Computed values

## Te4W3, (10-11) thin film, approximately 14 Å thick, with S on the outermost Te sites
r2SCAN meta-GGA results
vacuum work function: 5.0 eV

## Mo2NbSi8W in I4/mmm, neutral missing silicon atom (next to 1 Mo, 2 Nb, 5 Si and 2 W), periodic cell with 24 atoms
SCAN results
D(E) averaged from about 0.4 eV below to about 0.4 eV above E_F: 0.379 states/eV per atom

## La2Au2Al in P4/mbm, (101) surface, 10.8 Å film
optB88-vdW results
D(E) averaged from about 0.2 eV below to about 0.2 eV above E_F: 0.741 states/eV per atom

## CdS2SeZn2 in P63mc, (10-10) face, 10.3 Å thick film
DFT (PBEsol) results
E_vac − E_VBM: 5.8 eV

## NiPtW in I4mm, (110) face, 9.6 Å thick film
vdW-DF-C09 results
D(E) averaged from about 0.2 eV below to about 0.2 eV above E_F: 0.947 states/eV per atom

## TiO2 in P6222
DFT (PBEsol) results
low-frequency dielectric constant: 8
measured: TiO2 (phase not stated): static permittivity 100 (same at 1 MHz)

## Al3As2Ga3Sb4 in Pmm2, neutral missing aluminum atom (next to 2 As and 2 Sb), 24-atom supercell, referenced to the pure elements
r2SCAN+SOC results
remark: doubtful: it includes the strain energy of another functional's geometry
defect formation enthalpy ΔH_f: 2.9 eV

## CaLa2Si2 in P4/mbm
r2SCAN meta-GGA results
a: 7.817 angstrom
c lattice constant: 4.534 angstrom